compound, system, functional, remark, ¹⁷O NMR quadrupolar coupling parameter C_Q [MHz]
a-InGaZnO4 model prepared by cooling at 3 K/ps, "O atom (bonded to 2 In, 1 Ga and 1 Zn; to 1 In, 1 Ga and 1 Zn without the defect; 3.56 Å from the defect) at interstitial H (charge +1; as a hydroxyl; nearest metals Zn at 2.5 Å, Zn at 2.6 Å, In at 2.7 Å, Zn at 2.9 Å and Zn at 3.0 Å)", LAK on r2SCAN geometries, such values missed their lab check; a learned potential made the glass, 1.74